First-principles data

Task: estimate the PBE0 result for ZnGa2Te2Se2 (No. 5).
Answer: Debye temperature from elastic constants 230.1 K

Q: What does PBEsol give for ZrIn2Al (No. 139)?
A: The Debye temperature from elastic constants is 365.5 K.

Task: estimate the PBEsol result for Ca3In2As4 (No. 12).
Answer: Debye temperature from elastic constants 246.3 K

Q: What does PBEsol give for NaIrSe2 (No. 166)?
A: The Debye temperature from elastic constants is 240.3 K.

Q: What does PBEsol give for NaLi2LaP2 (P-3m1)?
A: The Debye temperature from elastic constants is 440.9 K.

Q: What does PBEsol give for Al4CO4 (No. 82)?
A: The Debye temperature from elastic constants is 670.3 K.

Q: What does r2SCAN give for SiO2 (Pna21)?
A: The Debye temperature from elastic constants is 525.1 K.
Measurements on SiO2 (amorphous) find a Debye temperature of 494 K (from elastic constants, Spectrosil fused silica, sound velocities).

Q: What does r2SCAN give for Hf3TiCN3 (No. 47)?
A: The Debye temperature from elastic constants is 592.9 K.